dissociation of CO2* into CO* and O* on N-terminated ε-TaN(10-11); r²SCAN+rVV10//rev-vdW-DF2 (remark: not checked against measurements); reaction energy with each species adsorbed separately -0.93 eV
gaseous Ga3(NMe2)3H6 in the saturated vapor over solid Ga3(NMe2)3H6, molecular solid, P21/c, 4 f.u. per primitive cell; rev-vdW-DF2 (remark: this method missed its lab check on differences between like compounds; melting and decomposition are ignored; this method overstates metal-organics' vapor pressures, on average over tenfold; this functional's sublimation energies depend on the pseudopotentials); equilibrium mole fraction at the temperature corresponding to a vapor pressure of 1 mmHg 1
indium zinc oxide (amorphous, 1 In per 3 Zn), Zn atom (bonded to 4 O at 1.94 to 2.06 Å), pristine structure from quench run 2; r²SCAN with semicore states (remark: such values missed their lab check; a learned potential made the glass); ⁶⁷Zn NMR quadrupolar coupling parameter C_Q -17.8 MHz
gas-phase dissociative electron attachment e⁻ + Nb(NtBu)(NEt2)3 → Nb(NEt2)3 + NtBu⁻; r²SCAN-D4//ωB97X-D3(BJ) (remark: not checked against measurements); thermodynamic threshold (T = 0 K) 5.23 eV
gas-phase reaction SiHEt3 → SiEt3 + H; a collision-limit estimate on r²SCAN-D4//PBE0-D3(BJ) (remark: not checked against measurements); common logarithm of an upper bound on the high-pressure-limit rate constant in s⁻¹ at 200 °C -24.5; common logarithm of an upper bound on the high-pressure-limit rate constant in s⁻¹ at 300 °C -17.3; common logarithm of an upper bound on the high-pressure-limit rate constant in s⁻¹ at 400 °C -12.2
SiO2 layer on Si(001), Si dangling bond (backed by three Si, a centre of the Pb family) near the interface, 0.9 Å into the Si from interface 1, total charge +1, reaction: Si-H + H on an anion → bare Si + H2; HISS (remark: one path at one site in one model; the H2 is bound to the site; may include a change elsewhere in the stack; the same calculation in HSE06 missed its lab check); energy at the top of the reaction barrier, taking an isolated uncharged dangling bond plus free H2 plus a hole at the silicon valence-band top as zero 0.57 eV; energy of the final configuration relative to an isolated uncharged dangling bond, H2 in vacuum and a hole at the valence-band maximum of silicon 0.00 eV
CH3 on Rh(111), A = 1.01 nm²; rev-vdW-DF2; work function Φ at 9.9 nm⁻² 4.57 eV; q_Bader per adsorbate (average, 9.9 nm⁻²) -0.18 e
the aqueous cleavage of the Ge-N bond of Ge(OH)3-NH2 (a cluster model of the oxidised surface of a nitride of Ge) by HF2⁻, 3 further explicit waters, etchant at 1 mol/L, associative path; PBE0-D3(BJ)/SMD//B3LYP-D4 (remark: this method missed its lab check); Gibbs free energy of the reactant complex relative to the separated reactants at 25 °C 7.6 kJ mol⁻¹; Gibbs free energy of the first transition state (Ge-F bond formation) relative to the separated reactants at 25 °C 26.0 kJ mol⁻¹; Gibbs free energy of the first intermediate (adduct) relative to the separated reactants at 25 °C -20.0 kJ mol⁻¹; G(TS2) − ΣG(isolated reactants) for the Ge–F bond-forming step at 25 °C 11.3 kJ mol⁻¹; relative Gibbs energy of the adduct INT2 (25 °C, separated reactants as zero) -20.5 kJ mol⁻¹; relative Gibbs energy of TS3 (Ge-N scission, 25 °C, separated reactants = 0) 11.5 kJ mol⁻¹